Simulation summary

Si adatom on the Si-terminated (111) surface of B20 RhSi, ideal surface with the energetically preferred termination | DFT-PBEsol (remark: the same calculation in r2SCAN missed its lab check on pure metals' adatoms; this ideal face wouldn't be stable in equilibrium) | migration barrier 0.92 eV | Q (E_f + Em) for the stoichiometric crystal at 300 °C 1.85 eV
HfO4Si (space group I41/amd, No. 141), phosphorus hopping between interstitial positions, path: the lowest for long-range travel along one line, charge -1 | DFT-HSE06 (remark: not checked against measurements) | migration barrier 1.02 eV | migration volume ΔVm = ∂Em/∂P 0.0 Å^3 | dE_m/dε for in-plane biaxial strain, (001) plane (ε > 0 in tension) -89 meV/% | (∂Em/∂ε)_min over orientations, uniaxial stress along [100], tension positive -118 meV/% | max. dE_m/dε over orientations (uniaxial stress ∥ [100], tensile ε > 0) 33 meV/%
α-Al2O3 (space group R-3c), F migration by the interstitial mechanism, path: the lowest for long-range travel, charge -1 | DFT-HSE06 (remark: not checked against measurements) | migration barrier 2.36 eV | migration volume ΔVm = ∂Em/∂P 3.1 Å^3 | dE_m/dε for in-plane biaxial strain, (001) plane (ε > 0 in tension) -42 meV/% | (∂Em/∂ε)_min over orientations, uniaxial stress along [100], tension positive -15 meV/% | max. dE_m/dε over orientations (uniaxial stress ∥ [100], tensile ε > 0) -14 meV/%
MgO (space group Fm-3m), Ga migration by the interstitial mechanism, path: the lowest for long-range travel, charge +1 | DFT-PBEsol (remark: not checked against measurements) | migration barrier 1.21 eV
NiSi2 (space group Fm-3m, No. 225), Si_{i} center | DFT-PBEsol (remark: the same calculation in r2SCAN missed its lab check on diffusion in compounds; its lowest form is Si on Ni's site plus Ni interstitial) | migration barrier 0.65 eV | migration barrier Em (reference: lowest metastable intermediate on the minimum-energy path) 0.50 eV
diffusion of the pair of substitutional As and a vacancy on Si sites along the Σ5 (310)[001] symmetric tilt grain boundary in diamond-cubic Si, q = 0 | DFT-HSE06 (remark: not checked against measurements) | diffusion barrier along [001] 2.46 eV | diffusion barrier along [1-30] 2.46 eV | minimum migration barrier over directions, relative to the bulk value 1.29 eV | migration barrier in the easiest direction minus the bulk's, plus the segregation energy 0.16 eV
NiSi (space group Pnma), Ag migration by the vacancy mechanism, on Ni's site, paired with a vacancy of Ni, axes b < a < c | DFT-r2SCAN (remark: not checked against measurements; an upper bound; activation energies built on it missed their lab check) | diffusion barrier along [010] 2.63 eV | upper bound on the barrier to 3D long-range migration, Em 2.71 eV | highest transition-state energy among the impurity hops, referenced to the ground-state impurity–vacancy complex 1.22 eV
Ru, diffusion of the Pt_{Ru}-V_{Ru} complex, path: the lowest for long-range travel within one plane | RPBE | migration barrier 2.29 eV
NW (space group Pm-3m, No. 221), zinc hopping between interstitial positions | RPBE on r2SCAN geometries (remark: not checked against measurements) | 3D migration barrier 4.82 eV | E_sol of Zn at the highest saddle point (μ_Zn = E_bulk) 6.76 eV
alpha-quartz O2Si, gallium hopping between interstitial positions, path: the lowest for long-range travel along one line, charge +3 | DFT-HSE06 (remark: a loosely converged saddle; not checked against measurements) | migration barrier 0.26 eV
MoN (space group Pnma), Ni migration by the interstitial mechanism, axes b < c < a | optB86b-vdW on r2SCAN geometries (remark: not checked against measurements; the perfect host can distort, which makes this less sure) | diffusion barrier along [010] 2.45 eV | 3D migration barrier 2.78 eV | E_sol of Ni at the highest saddle point (μ_Ni = E_bulk) 6.89 eV
β-N4Si3, calcium hopping between interstitial positions, path: the lowest for long-range travel along one line, charge +2 | DFT-r2SCAN (remark: not checked against measurements) | migration barrier 0.16 eV | migration volume ΔVm = ∂Em/∂P 0.5 Å^3 | dE_m/dε for in-plane biaxial strain, (001) plane (ε > 0 in tension) -25 meV/% | strain coefficient of the migration energy under uniaxial tension along [100] -7 meV/%
Ir vacancy in the (311) surface of fcc Ir, larger periodic cell containing 165 sites, ideal bulk-truncated surface | DFT-PBEsol (remark: the same calculation in r2SCAN missed its lab check on pure metals' adatoms) | diffusion barrier Em along [0-11] 1.70 eV | hopping barrier across [0-11] 1.95 eV
ferroelectric orthorhombic HfO2, sulfur hopping between interstitial positions, path: the lowest for long-range travel along one line, charge -2 | DFT-PBEsol (remark: not checked against measurements) | migration barrier 0.95 eV
diffusion of the Al self-interstitial along the Σ9 (221)[1-10] symmetric tilt grain boundary in CsCl-type RuAl | RPBE (remark: not checked against measurements; a path might leave an antisite behind; may depend on the cell's width) | diffusion barrier along [1-10] 2.44 eV
CaF2 (space group Fm-3m), H migration by the interstitial mechanism, path: the lowest for long-range travel, charge -1 | DFT-r2SCAN (remark: not checked against measurements) | migration barrier 0.59 eV
Rh (space group Fm-3m, No. 225), copper diffusion via vacancies, substituting for Rh, as a complex with a vacant Rh site | PBEsol on r2SCAN geometries (remark: not checked against measurements) | 3D migration barrier 1.84 eV | highest transition-state energy among the impurity hops, referenced to the ground-state impurity–vacancy complex 1.03 eV | solute–vacancy binding energy (positive = attractive) 0.05 eV
fluorite-type CoSi2, diffusion of the Ta_{Co}-V_{Co} complex, path: the lowest for long-range travel | DFT-PBEsol (remark: not checked against measurements) | migration barrier 2.60 eV | migration volume ΔVm = ∂Em/∂P 5.2 Å^3 | biaxial strain sensitivity of the activation energy for migration, (001) plane, tension positive, signed minimum over orientations -221 meV/% | maximum ∂Em/∂ε_biax over orientations, (001) plane, tensile strain positive 123 meV/% | (∂Em/∂ε)_min over orientations, uniaxial stress along [100], tension positive -122 meV/% | max. dE_m/dε over orientations (uniaxial stress ∥ [100], tensile ε > 0) 91 meV/%
Zr adatom on Al-terminated D023 Al3Zr(103), ideal surface with the energetically preferred termination | DFT-PBEsol (remark: the same calculation in r2SCAN missed its lab check on pure metals' adatoms; its lowest form is Zr on Al's site plus Al adatom; a lower form of the defect may exist; uses lower magnetic states in which it wasn't relaxed; this ideal face wouldn't be stable in equilibrium) | diffusion barrier Em along [010] 1.27 eV | activation energy for diffusion along [010] (formation + migration), stoichiometric crystal at 300 °C 2.30 eV | relative saddle energy (path ∥ [010], unreconstructed defect taken as zero) 1.12 eV
diffusion of the Al self-interstitial in bulk θ-CuAl2 | r2SCAN+rVV10 (remark: the same calculation in r2SCAN missed its lab check; the defect's lowest form includes an antisite, and might come apart) | migration energy 0.92 eV
Mo, diffusion of the Ge_{Mo}-V_{Mo} complex, path: the lowest for long-range travel | DFT-r2SCAN | migration barrier 1.59 eV
bixbyite In2O3 (space group Ia-3), Mg migration by the vacancy mechanism, path: the lowest for long-range travel, on In's site, paired with a vacancy of In, charge -4 | DFT-r2SCAN (remark: the pair may not be bound; not checked against measurements) | migration barrier 2.01 eV
diffusion of the Ni self-interstitial along the Σ9 (221)[1-10] symmetric tilt grain boundary in CsCl-type NiAl | DFT-r2SCAN (remark: not checked against measurements; a path might leave an antisite behind; may depend on the cell's width) | diffusion barrier along [11-4] 2.91 eV | minimum migration barrier over directions, relative to the bulk value 1.41 eV | migration barrier in the easiest direction minus the bulk's, plus the segregation energy -2.61 eV
HfSi (space group Pnma, No. 62), Si_Hf-V_Hf pair | DFT-PBEsol (remark: the same calculation in r2SCAN missed its lab check on diffusion in compounds; a lower path may exist) | migration barrier along the a axis 3.80 eV | activation energy for diffusion along a (formation + migration), stoichiometric crystal at 300 °C 9.07 eV | Em along b 2.73 eV | Qb (formation plus migration), stoichiometric composition at 300 °C 7.99 eV | diffusion barrier along [010] with the lowest metastable state along the pathway as the energy zero 2.72 eV | migration energy along the c axis 3.12 eV
hcp Co (space group P63/mmc), He migration by the interstitial mechanism, path: the lowest for long-range travel | DFT-PBEsol | migration barrier 0.19 eV
diffusion of the Si self-interstitial along the (211) twin boundary in C11b WSi2 | DFT-PBEsol (remark: not checked against measurements) | diffusion barrier along [1-20] 1.03 eV | diffusion barrier along [21-5] 1.03 eV | minimum migration barrier over directions, relative to the bulk value 0.60 eV | migration barrier in the easiest direction minus the bulk's, plus the segregation energy -3.84 eV
CaSi2 (space group R-3m, No. 166), Ca_Si-V_Si pair | RPBE (remark: the same calculation in r2SCAN missed its lab check on diffusion in compounds; a lower path may exist; may not be converged with the cell's size) | migration energy along the c axis 3.99 eV | defect formation energy plus migration barrier along the c axis, stoichiometric crystal at 300 °C 6.43 eV
V_Al on the Al–Lu-terminated L1_2 Al3Lu(100) surface, ideal surface with the energetically preferred termination | DFT-r2SCAN (remark: this method missed its lab check on pure metals' adatoms; uses lower magnetic states in which it wasn't relaxed) | migration barrier 2.67 eV | Q (E_f + Em) for the stoichiometric crystal at 300 °C 3.94 eV
monoclinic ZrO2 (space group P21/c), Nb migration by the vacancy mechanism, path: the lowest for long-range travel along one line, on Zr's site, paired with a vacancy of Zr, charge -3 | DFT-r2SCAN (remark: not checked against measurements) | migration barrier 3.12 eV
diffusion of the Ni vacancy along the coincidence interface of NiAl(110) with bcc Ta(110), matched at 2:3 surface cells, rotated by 0°, Ta strained by 0.1% and 0.1% | DFT-PBEsol (remark: the same calculation in r2SCAN missed its lab check; an idealized interface) | diffusion barrier along [001] 1.31 eV
Mo3Si (space group Pm-3n, No. 223), V_{Mo} center | DFT-r2SCAN (remark: this method missed its lab check on diffusion in compounds) | migration barrier 1.41 eV | diffusion activation energy Q, E_f + Em, stoichiometric composition at 300 °C 3.44 eV
MoP (space group P-6m2, No. 187), cobalt diffusion via vacancies, substituting for P, as a complex with a vacant P site | PBEsol on r2SCAN geometries (remark: not checked against measurements; an upper bound; activation energies built on it missed their lab check) | barrier to migration parallel to the (001) plane 1.79 eV | upper bound on the barrier to 3D long-range migration, Em 3.18 eV | highest transition-state energy among the impurity hops, referenced to the ground-state impurity–vacancy complex 0.62 eV